Task: estimate the HSE06 on r2SCAN geometries result for an O atom (neighbours In at 2.06 Å (which has 5 O), In at 2.12 Å (5 O), In at 2.14 Å (5 O); 2.24 Å from the defect) at an O vacancy (charge +2; the missing O was bonded to 4 In; nearest metals In at 2.3 Å, In at 2.3 Å, In at 2.5 Å, In at 2.6 Å and Ga at 3.7 Å) in non-crystalline In–Ga–Zn oxide with [In]:[Ga]:[Zn] = 4:1:1 (remark: such values missed their lab check; a learned potential made the glass).
Answer: ¹⁷O quadrupolar coupling constant C_Q 5.90 MHz and EFG tensor asymmetry 0.05

Task: estimate the r²SCAN result for Mo substituting for Al at the (101)[010] symmetric tilt grain boundary in θ-CuAl2 (4.34 solute atoms per nm²) (remark: a lower structure of the clean boundary exists; the solute changed the boundary's structure).
Answer: nearest-neighbour Mo–Al spacing (minimum) 2.58 Å, nearest-neighbour Mo–Cu spacing (minimum) 2.87 Å and expansion normal to the boundary relative to the clean boundary -0.07 Å

Q: What does ωB97M-V//ωB97X-D3(BJ) give for the gas-phase dissociation MoPhCl5⁺ (rearranged) → MoPhCl4⁺ (rearranged) + Cl (remark: not checked against measurements)?
A: The ΔE of dissociation at 0 K is 2.28 eV.

Task: estimate the r²SCAN result for Nb5Ge3B (No. 193) (r2SCAN-optimized geometry).
Answer: ballistic conductance per unit area across the (0001) plane 0.542 ×10¹⁵ S/m², ballistic conductance per unit area across the (10-10) plane 0.435 ×10¹⁵ S/m², ballistic conductance per unit area across the (11-20) plane 0.437 ×10¹⁵ S/m² and ballistic conductance per unit area across the (10-11) plane 0.490 ×10¹⁵ S/m²

Q: What does DD-PBE0 on HSE06 geometries give for a complex of a vacancy on the Al sublattice and O at the N position in AlN (aluminum nitride) (charge -1, spin 1/2, about C1 symmetry, nucleus: Al with 4 N at 1.87 to 1.89 Å, 1.88 Å from the atom with the most spin) (remark: the sign means little, as η is near 1)?
A: The ²⁷Al quadrupolar coupling constant is 3.64 MHz.

Task: estimate the HSE06+rVV10 on r2SCAN+rVV10 geometries result for single Cs atom on free-standing graphene with a six-atom vacancy (one ring removed) whose 6 edge atoms are each terminated by one F (remark: not checked against measurements).
Answer: trans-sheet penetration energy barrier measured from the as-landed position 3.54 eV

Q: What does rev-vdW-DF2 give for aniline adsorbed on bare NiSi(010), in the setting Pnma, whose b is the shortest axis (molecularly adsorbed at 0.89 per nm²) (remark: not checked against measurements; may include a relaxation of the slab itself; the thin slab distorts; the surface is metastable, as it has a lower form)?
A: The adsorption energy, defined as E(adsorbate/surface) − E(surface) − E(free adsorbate) is -1.90 eV.

Task: estimate the r²SCAN result for S on O's site next to a vacancy of Zn in wurtzite ZnO (P63mc) (charge 0) (remark: such values missed their lab check).
Answer: defect-induced change in the 1s binding energy of one oxygen atom 2.0 Å from the center of the defect (initial-state model, relative to the perfect crystal) 1.57 eV, O 1s binding-energy shift from the defect-free crystal in the initial-state approximation (average of 2 atoms 2.8 Å from the defect center) -1.21 eV, initial-state ΔE_B(O 1s) w.r.t. perfect crystal (avg. of 2 atoms at r = 3.9 Å from defect center, lower-valued of 2 site types at this r) 0.15 eV and O 1s BE(defective) − BE(pristine), initial state only, 2-atom mean for the higher-valued of 2 kinds of site at 3.9 Å from the defect centre 0.32 eV